Q: What does r2SCAN+rVV10 give for Zr2Ge (I4/mcm)?
A: The calculated electronic band gap is 0.00 eV.

Task: estimate the DFT (r2SCAN) result for a neutral Ba vacancy in Ba6Ag5 (Immm) (Ba-rich).
Answer: E_f 0.86 eV